Calculated properties

In$_{3}$Mg$_{20}$Sr$_{6}$ [R$\bar{3}$m, no. 166] by r2SCAN => E$_{form}$ -0.2 eV per atom
GaHf$_{2}$Lu$_{3}$Mg$_{2}$O$_{12}$ [I4$_{1}$/acd, no. 142] by r2SCAN => E$_{form}$ -3.4 eV per atom
I$_{2}$Na$_{2}$SrTe [P4/nmm, no. 129] by r2SCAN+rVV10 => E$_{form}$ -1.7 eV per atom
Be$_{3}$HN$_{2}$O$_{3}$Re [Pm, no. 6] by r2SCAN+rVV10 => E$_{form}$ -1.9 eV per atom
CaPtSn$_{2}$ [Immm, no. 71] by r2SCAN => E$_{form}$ -0.8 eV per atom
Ca3LaAs3 [R3c] by r2SCAN+rVV10 => E$_{form}$ -1.5 eV per atom
Al$_{3}$GaO$_{6}$ [Pc, no. 7] by r2SCAN => E$_{form}$ -2.9 eV per atom
Ge$_{6}$Ir$_{7}$Zn$_{4}$ [Im$\bar{3}$m, no. 229] by r2SCAN => E$_{form}$ -0.2 eV per atom